DFT results

| Formula | Space group | System | Functional | Remark | Result |
|---|---|---|---|---|---|
| bixbyite In2O3 | Ia-3 | Br on O's site, net spin 1 μB at charge +2 and 0 μB at charge +1 | DD-r2SCAN | the host also self-traps holes; from an extrapolated curve; such barriers missed their lab check, and real ones can be far lower | classical hole capture barrier at charge +1 from the configuration coordinate diagram 0.02 eV; activation barrier for capture of a hole at charge +1, Marcus model 0.03 eV |
| HfZrO4 | Pc | Cr on Hf's site, net spin 2 μB at charge 0 and 3 μB at charge -1 | HISS | the host also self-traps holes; such barriers missed their lab check, and real ones can be far lower | classical hole capture barrier at charge -1 from the configuration coordinate diagram 0.08 eV; activation barrier for capture of a hole at charge -1, Marcus model 0.03 eV |
| monoclinic HfO2 | P21/c | N on O's site next to Ta on Hf's site, on the O site with 4 Hf neighbours at a mean 2.20 Å, net spin 1 μB at charge +1 and 0 μB at charge 0, in a metastable form at charge +1 | DFT-HSE06 | one charge is never the lowest (negative U); the host also self-traps holes; from an extrapolated curve; such barriers missed their lab check, and real ones can be far lower | classical hole capture barrier at charge 0 from the configuration coordinate diagram 0.00 eV |
| beta-Ga2O3 | C2/m | N on O's site next to a vacancy of Ga, on the Ga site with 4 O neighbours at a mean 1.84 Å and the O site with 3 Ga neighbours at a mean 1.87 Å, net spin 0 μB at charge +2 and 1 μB at charge +1 | DD-r2SCAN | one charge is never the lowest (negative U); the same atoms are lower as another defect; it has rearranged away from the named sites; from an extrapolated curve; such barriers missed their lab check, and real ones can be far lower | classical electron trapping barrier from configuration-coordinate potential energy curves, defect charge +2 before capture 0.06 eV |
| hexagonal La2O3 | P-3m1 | C on O's site, net spin 1 μB at charge +3 and 2 μB at charge +2, in a metastable form at charge +3 | DD-r2SCAN | one charge is never the lowest (negative U); the host also self-traps holes; from an extrapolated curve; such barriers missed their lab check, and real ones can be far lower | classical hole capture barrier at charge +2 from the configuration coordinate diagram 0.25 eV |